Within r2SCAN+rVV10, Sb5 cluster on Pt(111) (most stable flat-lying geometry) is found to have a shortest Sb-Sb bond length in the cluster of 3.28 Å, a distance to the nearest surface Pt atom of 2.54 Å, a Q_Bader of the cluster of 3.27 e, a net Hirshfeld spin moment of the cluster of 0.0 Bohr magnetons and a binding energy of the cluster to the surface, relative to the free cluster in the same frozen geometry (positive if bound) of 19.05 eV. Sb_4 cluster on the clean RuO2(110) surface (most stable flat-lying geometry) was studied in DFT (PBEsol) (remark: the slab's magnetism may be an artefact), where its shortest Sb-Sb bond length in the cluster equals 2.93 Å, its distance to the nearest surface O atom equals 2.02 Å, its Q_Bader of the cluster equals 2.58 e, its net Hirshfeld spin moment of the cluster equals 0.0 Bohr magnetons and its binding energy of the cluster to the surface, relative to the free cluster in the same frozen geometry (positive if bound) equals 6.47 eV.